Calculated properties

We ran r²SCAN molecular dynamics on the recoil ejection of F from the surface of hydroxylated monoclinic HfO2(-111), with 2.3 terminal OH and 2.3 bridging OH per nm², then modified (added HF: 0.8 per nm²) (kick along the outward normal to the F atom, which has 1 F-Hf bond to the surface and lies 0.16 Å below the highest atom, 1.31 nm² cell at 0 K) (remark: not checked against measurements) and found that its outward kinetic energy left to the F once it has escaped (estimated after a recoil of 8.505 eV) is 0.64 eV and its outward kinetic energy left to the F once it has escaped (estimated after a recoil of 10.39 eV) is 2.45 eV.